Simulation summary

TaPtF6 [C2/m, No. 12]
functional: r2SCAN+rVV10
unit-cell edge length a: 8.052 Å
unit cell dimension b: 6.049 Å
unit-cell parameter c: 4.953 Å
calculated density: 7.073 g/cm3
average nearest-neighbour interatomic distance: 1.948 Å
β angle of the conventional unit cell: 107.5 degrees

GaY4Mg3 [P4/mmm, No. 123]
functional: r²SCAN
unit-cell edge length a: 3.728 Å
unit-cell parameter c: 15.11 Å
calculated density: 3.939 g/cm3
average nearest-neighbour interatomic distance: 3.217 Å
minimum first-shell distance around Mg: 3.259 Å
distance from Mg to its farthest first-shell neighbor: 3.882 Å

CuAuO [P21/m, No. 11], +1% (100) biaxial strain
functional: HSE
unit-cell edge length a: 4.496 Å
unit cell dimension b: 6.480 Å
unit-cell parameter c: 6.365 Å
calculated density: 9.914 g/cm3
average nearest-neighbour interatomic distance: 1.930 Å
minimum first-shell distance around O: 1.863 Å

Co2Cu5Al [R-3m], +1.5% uniaxial strain along [0001]
functional: GGA-PBEsol
unit-cell edge length a: 2.530 Å
unit-cell parameter c: 50.22 Å
calculated density: 8.277 g/cm3
average nearest-neighbour interatomic distance: 2.525 Å
minimum first-shell distance around Cu: 2.521 Å
distance from Cu to its farthest first-shell neighbor: 2.604 Å

Ga8P7As [Fmm2]
functional: r²SCAN
unit-cell edge length a: 7.743 Å
unit cell dimension b: 15.49 Å
unit-cell parameter c: 10.95 Å
calculated density: 4.298 g/cm3
average nearest-neighbour interatomic distance: 2.362 Å

CsKTl2Se4 [I422], I422 order with 100% unlike pairs
functional: HSE
unit-cell edge length a: 8.538 Å
unit-cell parameter c: 7.244 Å
calculated density: 5.639 g/cm3
average nearest-neighbour interatomic distance: 2.918 Å

Ca3W2N6 [I4/mmm], -1% biaxial strain in the (001) plane
functional: r²SCAN
unit-cell edge length a: 3.854 Å
unit-cell parameter c: 19.89 Å
calculated density: 6.429 g/cm3
average nearest-neighbour interatomic distance: 2.047 Å
minimum first-shell distance around W: 1.820 Å
distance from W to its farthest first-shell neighbor: 1.973 Å

VCu2NaSe4 [P-42m, No. 111]
functional: HSE
unit-cell edge length a: 5.640 Å
unit-cell parameter c: 7.155 Å
calculated density: 3.771 g/cm3
average nearest-neighbour interatomic distance: 2.407 Å